First-principles data

MgS5Sc4 [I4/m, No. 87] was studied in DFT-r2SCAN, where its shear modulus equals 58.2 GPa, its Young's modulus equals 146 GPa, its Poisson ratio equals 0.26, its density equals 3.42 g/cm³, its hydrostatic bulk modulus equals 100 GPa and its universal anisotropy index equals 0.72. LaSc2Se4 [Cmcm, No. 63] was studied in DFT-r2SCAN, where its electrons per atom (filled shells, La 5d) equals 1.8, its electrons per atom (filled shells, La 4f) equals 0.2, its band centre from the Fermi level (filled shells, La 4f) equals -3.00 eV, its electrons per atom (filled shells, Sc 3d) equals 1.7, its electrons per atom (filled shells, Se 4p) equals 4.7 and its band centre from the Fermi level (filled shells, Se 4p) equals -4.35 eV. Within r2SCAN+rVV10 shifted to the HSE06 gap, Cd5ZnBr12 [C2/m] is found to have a refractive index at long wavelengths of 2.00, an electronic permittivity of 4.02, a refractive index at 589 nm of 2.06, a birefringence at long wavelengths of 0.034, a birefringence at 589 nm of 0.036 and a Abbe number of 26. Ca10(CO3)(PO4)6 [P1] was studied in DFT-r2SCAN, where its energy above hull equals 0.0 meV/atom, its cohesive energy equals 5.92 eV/atom and its density equals 3.16 g/cm³. Experimentally, Ca10(CO3)(PO4)6 (apatite) has a density of 3.16 g/cm³ (X-ray density, from lattice parameters). Within r2SCAN+rVV10, C12H16BN6NaS3 [P-1, No. 2] is found to have an electrons per atom (filled shells, B 2p) of 1.8, a band centre from the valence band top (filled shells, B 2p) of -5.67 eV, an electrons per atom (filled shells, C 2p) of 2.7, a band centre from the valence band top (filled shells, C 2p) of -6.12 eV, an electrons per atom (filled shells, N 2p) of 3.3 and a band centre from the valence band top (filled shells, N 2p) of -6.59 eV. Within DFT-r2SCAN, Sr3Au4Zn7 [C2/m] is found to have a mean Bader basin volume (Sr) of 18.4 Å³, a mean Bader basin volume (Au) of 28.6 Å³ and a mean Bader basin volume (Zn) of 17.2 Å³. Al8GaRh2 [C2/m, No. 12] was studied in DFT-r2SCAN, where its elastic constant (C46) equals -4.5 GPa. Within DFT-r2SCAN, SrCa2Ga [Cmcm] (remark: metallic, and in good metals electrons carry most of the heat) is found to have a bulk over shear modulus of 1.82, a longitudinal sound speed of 3.75 km/s, a transverse sound speed of 2.11 km/s, a mean sound speed of 2.35 km/s, a Debye temperature of 213 K and a minimum lattice thermal conductivity of 0.41 W/(m K).